Calculations on V3In (Pm-3n) (at 6 GPa) with GGA-PBEsol (remark: without LO-TO splitting) yield a highest optical phonon frequency at Γ of 265 cm^-1.

Calculations on orthorhombic LiSb₃O₄Cl₂ (Amm2, #38) with vdW-DF3-opt2 yield a hole conductivity effective mass (directional harmonic mean) of 0.900 mₑ.

With r²SCAN, we obtain for tetragonal BeAg₂SiS₄ (I-42m, #121) an average electron effective mass of 0.28 mₑ.

With HSE, we obtain for tetragonal AgCr₂BiCl₈ (silver chromium bismuth chloride) (I422, #97) (remark: not the ground state) a calculated band gap E_g of 3.2 eV.

Calculations on MoCuAl2 (P4/mmm) with optB88-vdW yield an electronic DOS in a window of about ±0.2 eV centered on the Fermi energy of 0.602 states/eV per atom, an avg. Fermi velocity v_F of 3.373 10⁵ m/s, an electron spin polarization in an energy window around E_F of 6.15 % and a largest local magnetic moment (spin contribution) of 0.274 Bohr magnetons.

With N12-SX, we obtain for orthorhombic NbSi (niobium silicide) (Cmcm, #63) a calculated band gap E_g of 0.0 eV.

With MS-B86bl, we obtain for LiNbRhGa (F-43m) an average electron effective mass of 0.29 mₑ.

Calculations on orthorhombic intermetallic Ti₂Co₂Al (Immm, #71) with vdW-DF3-opt1 yield an average volume per atom of 13 Å³ per atom.

Calculations on hexagonal Li₂Be₂PAs (P-6m2, #187) with PET-OMat-S (machine-learned potential) yield an elastic stiffness constant C44 of 18.66 GPa, a Poisson's ratio (Voigt–Reuss–Hill average) of 0.207, an aggregate compressional wave velocity V_P of 6.225 km s⁻¹, an isotropic aggregate V_S of 3.785 km s⁻¹ and an elastic-constant Debye temperature T_D of 506.3 K.

With AK13, we obtain for KBaBiI6 (P312) (remark: doubtful) a hole conductivity effective mass (directional harmonic mean) of 7.521 mₑ.

With HSE, we obtain for rhombohedral SrGeF₆ (strontium hexafluorogermanate) (R-3, #148) an average volume per atom of 18 Å³ per atom.

Calculations on CoSi (C2/m) with r²SCAN yield an electronic DOS in a window of about ±0.2 eV centered on the Fermi energy of 0.380 states/eV per atom, an avg. Fermi velocity v_F of 2.327 10⁵ m/s, a polycrystalline shear modulus in the Voigt-Reuss-Hill approximation of 114.8 GPa, a Hill-averaged Young's modulus of 296.7 GPa, a ΔE relative to P213 of 98.60 meV atom⁻¹ and a Poisson's ratio (Voigt–Reuss–Hill average) of 0.292.

Calculations on tetragonal TiSiTe (P4/nmm, #129) with GGA-PBEsol yield an a-axis length of 3.573 Å, a lattice constant c of 8.645 Å, a calculated density of 6.125 g/cm³, an avg. NN distance r_NN of 2.653 Å and a Si–neighbour distance averaged over the 8 closest atoms of 2.593 Å.

With LDA+SOC, we obtain for LuGa3Al2 (P-3m1) an electronic DOS in a window of about ±0.2 eV centered on the Fermi energy of 0.212 states/eV per atom.

With r²SCANh, we obtain for orthorhombic GaB₂P₃ (Imm2, #44) a calculated band gap E_g of 1.2 eV.

With SevenNet-l3i5 (machine-learned potential), we obtain for rhombohedral GeSn₉ (R3m, #160) (+3% biaxial strain in the (0001) plane, other dimensions held) an E_strained − E_unstrained of 11.97 meV atom⁻¹ and a half-trace of the in-plane stress tensor (compression negative) of 1.693 GPa.